HgLa3O in Imma
functional: Meep, on r2SCAN
dense L/S contrast of the mask: 95.2 %
mask's best-focus shift between two pitches: 11.9 nm

BaBS3 in P1
functional: perturbation theory for the dielectric response (r2SCAN)
optical dielectric constant entering the Fröhlich polaron model: 4.43

VTi2O4 in C2/m, temperature: 300
functional: r2SCAN+U
remark: without scattering by spins
largest principal value of the r2SCAN+U BTE lattice thermal conductivity tensor at 300 K: 22.12 W m⁻¹ K⁻¹
directionally averaged isotopically pure lattice thermal conductivity κ_lat at 300 K from the Boltzmann transport equation with r²SCAN+U: 19.21 W m⁻¹ K⁻¹
κph,a (300 K, r2SCAN+U BTE): 13.92 W m⁻¹ K⁻¹
b-axis lattice thermal conductivity κl at T = 300 K from Boltzmann transport theory at the r²SCAN+U level: 20.90 W m⁻¹ K⁻¹
κph ∥ c (300 K, BTE, r2SCAN with Hubbard U): 21.70 W m⁻¹ K⁻¹

Al5Ag3 in Cm
functional: r2SCAN with the coupling to phonons
γ (r2SCAN, with SOC correction if any): 5.19 mJ/(mol K²)

potassium beryllium phosphate in Pna21
functional: r²SCAN
mass density: 2.72 g/cm³
energy relative to the most stable decomposition products: -85 meV/atom
crystal binding energy relative to isolated atoms: 5.47 eV/atom

Al2Ir2La in P4/nmm
functional: r²SCAN
incompressibility: 139 GPa

DyCo2Ge2 in I4/mmm
functional: PBEsol
incompressibility: 146 GPa

ZnPdZr6 in I4/mmm
functional: r²SCAN
incompressibility: 108 GPa

vanadium aluminum carbide MAX phase in P63/mmc
functional: r²SCAN
mass density: 4.95 g/cm³
energy relative to the most stable decomposition products: -43 meV/atom
crystal binding energy relative to isolated atoms: 5.73 eV/atom
total DOS at the Fermi energy: 0.59 per eV per atom
expt.: density = 4.81 g/cm³ (polycrystal)

Sm6OsO12 in R-3
functional: r²SCAN
ΔHf: -3.23 eV/atom

InTe in I4/mcm, (310) surface
functional: PBEsol
E_surf: 0.25 J/m^2

gamma-SeO2 in Pmc21
functional: the Bethe-Salpeter equation (on r2SCAN's bands)
lowest singlet exciton binding energy from the Bethe–Salpeter equation: 1.278 eV
E(S1) − E(T1): 473.3 meV
oscillator strength of the first bright exciton along its strongest polarization direction: 7.0 per nm³
total oscillator strength per unit volume of the lowest-energy bright exciton: 2.33 per nm³
E(first non-dark singlet) − E(S1): 0.000 meV
E(first bright exciton) − E(S1): 0.000 meV

Mn2BaO4 in P21/c
functional: r2SCAN+U
calculated minimum direct energy gap: 2.55 eV

Ti2GaSi3 in C2, (001) surface
functional: r²SCAN
E_surf: 1.66 J/m^2

ScNd3O6 in R-3
functional: r²SCAN
remark: 4f moments left out
net magnetic moment μ: 0.00 μB per atom

ThSi2-type BaGe2 in I41/amd
functional: r²SCAN
mass density: 5.55 g/cm³
energy relative to the most stable decomposition products: 49 meV/atom
crystal binding energy relative to isolated atoms: 3.85 eV/atom
total DOS at the Fermi energy: 0.37 per eV per atom
expt.: density = 5.6 g/cm³ (alpha-ThSi2 type, high-pressure phase, measured density)

niobium tin carbide MAX phase
functional: r2SCAN, from the optical spectrum
Drude plasma frequency: 5.52 eV

Al2Zn3Ag4 in P-1
functional: anisotropic Eliashberg theory in r2SCAN
anisotropic Eliashberg Tc (r2SCAN): 0.0 K

SnKAs(10-10) slab in P63mc
functional: r²SCAN
E_surf: 0.46 J/m^2

Bi2ZnFe2O10H2 in P21/c
functional: r2SCAN+U
calculated band gap: 0.82 eV

AlCuTeSe in Cc
functional: AMSET without the carriers' screening of phonons (r2SCAN's bands fitted to HSE06's, with spin-orbit coupling)
AMSET-calculated hole mobility μh at 600 K: 36 cm² V⁻¹ s⁻¹
AMSET-calculated p-type power factor maximized over carrier concentration at 600 K: 15.6 μW/(cm K²)
p-type Seebeck coefficient S (10¹⁹ cm⁻³, 600 K, AMSET): 378 μV/K
p-type zT_max at 600 K for an assumed κ_lat: 0.55
μh (AMSET, 600 K, second-best axis): 31 cm² V⁻¹ s⁻¹
Fröhlich scattering rate for holes in the pristine material at 600 K: 61.9 per ps

Cd2GeSiP4 in I-4
functional: r²SCAN
max. principal κL (300 K, BTE, r2SCAN): 13.29 W m⁻¹ K⁻¹

Sn3Pd2La3(041) slab in Cmcm
functional: r²SCAN
work function: 3.09 eV

Pr2OS2 in P21/c
functional: derived from HSE06, and from the Bethe-Salpeter equation (on r2SCAN's bands, from G0W0's gap), with any spin-orbit correction
first bright exciton energy with spin-orbit correction: 3.56 eV